Simulation summary

* SnPbMgS$_{3}$ (P3m1): PBE0 computed band gap 1.15 eV
* 1T-TaS2 (P-3m1), +2% uniaxial strain along [11-20]: HSE06+D3(BJ) computed band gap 0.00 eV
* Ge$_{3}$SeTe$_{2}$ (Pmmn), uniaxial [100] strain of +2.4%: HSE06 computed band gap 0.55 eV
* Ge2TeSe6 (P-31m): PBEsol+SOC computed band gap 0.00 eV